When TiNbMoGa in P4mm is calculated with HSE, the density of states within about 0.4 eV of the Fermi energy is 0.337 states/eV per atom.
When zinc replacing copper in HCuOF in P2$_{1}$/c (1 out of 8) is calculated with SevenNet-0 (machine-learned potential), the substitutional energy is -2.10 eV.
When BaPt$_{3}$ in R$\bar{3}$m is calculated with r²SCAN, the density of states within about 0.2 eV of the Fermi energy is 0.503 states/eV per atom.
We ran HSE on an AuAg$_{6}$Zn$_{2}$(001) slab in C2/m (9.5 Å thin film) and found that its work function is 4.20 eV.
When nitrogen replacing oxygen (site 3 of 3) in BaRu$_{2}$O$_{8}$ in P$\bar{1}$ (1 out of 24) is calculated with GAM, the density of states within about 0.4 eV of the Fermi energy is 0.470 states/eV per atom, the spin polarization near the Fermi level is 60.41 %, the total spin magnetic moment of the cell is 5 μ_B and the maximum site-projected spin moment is 0.546 μ_B.
When a Tl$_{2}$PdHgCl$_{6}$(010) slab in C2/m (10.2 Å thin film) is calculated with HLE17, the CBM depth below vacuum is 6.31 eV.
When WMo$_{2}$STe$_{3}$Se$_{2}$ in Cm is calculated with HSE, the calculated VBM–CBM gap is 1.39 eV.
When Sb$_{6}$STe$_{8}$ in Cm is calculated with r2SCAN+rVV10, the harmonic mean of the directional hole effective masses is 0.169 m_e.
When B$_{5}$P$_{2}$AsSb$_{2}$ in Imm2 is calculated with r²SCAN, the harmonic mean of the directional hole effective masses is 0.228 m_e.
When a neutral vacant gallium site in Ba$_{5}$Au$_{2}$Ga in I4/mcm (32-atom supercell, elemental reference states) is calculated with r2SCAN+D4+SOC (remark: doubtful: it includes the strain energy of another functional's geometry), the defect formation enthalpy ΔH$_{f}$ is 1.14 eV.
We ran HSE12s on a CaPtSn(10$\bar{1}$0) slab in P$\bar{6}$2m (6.4 Å thin film) and found that its calculated VBM–CBM gap is 0.00 eV.
We ran r²SCAN on indium replacing cadmium (site 1 of 4) in Cd$_{6}$S$_{5}$Se in R3 (1 out of 12) (remark: doubtful) and found that its substitutional energy is 1.13 eV.
We ran rVV10 on neutral interstitial fluorine in Zr$_{2}$Sn$_{3}$S$_{3}$Se$_{7}$ in Cm (30-atom supercell, elemental reference states) and found that its defect formation enthalpy ΔH$_{f}$ is -3.04 eV.
We ran r2SCAN-L on a neutral vacant zinc site (site 3 of 3) in CdZn$_{3}$S$_{3}$Se in Pmm2 (32-atom host supercell) (remark: doubtful: the moment doesn't fit the electron count, so bands are partly filled on this k-mesh) and found that its calculated largest gap near E$_{F}$ is 1.747 eV and its calculated E$_{LUMO}$ − E$_{HOMO}$ is 0.000 eV.
When C substituting for N (site 4 of 4) in Ta3W4N7 in P-6m2 (4.76% C) is calculated with r²SCAN, the unit-cell edge length a is 2.897 Å, the c is 20.11 Å, the ⟨d⟩ from the doped site to its 6 NNs is 2.196 Å and the relative change in mean atomic volume is 0.116 %.
When In$_{3}$Se$_{2}$S$_{2}$ in C2/m is calculated with TASK, the calculated VBM–CBM gap is 0.00 eV.